When Ag(i) in trigonal tellurium [P3121, trigonal] is calculated with DFT-HSE06, the nearest-neighbour distance dNN of Ag (neighbour: Te), charge +1 is 2.81 angstrom.
When Ag on Mg's site in Mg3CdTe4 [P-43m] (an ordered alloy) is calculated with r2SCAN+rVV10, the nearest-neighbour distance dNN of Ag (neighbour: Te), charge 0 is 2.77 angstrom, the off-center displacement of Ag (charge state 0) is 0.02 angstrom, the nearest-neighbour distance dNN of Ag (neighbour: Te), charge -1 is 2.79 angstrom and the off-center displacement of Ag (charge state -1) is 0.01 angstrom.